Calculated properties

According to r2SCAN, hexagonal TiVCP (space group P-6m2, #187) has an unscreened free-electron (Drude) plasma energy of 2.18 eV, a lowest plasmon energy of 21.60 eV, a percentage of solar radiation absorbed by an opaque slab of 45 %, a visible light transmittance of a 10 nm film of 26 %, a hyperbolic window width of 0.00 eV and an average imaginary part of the interband relative permittivity (800–2500 nm) of 42.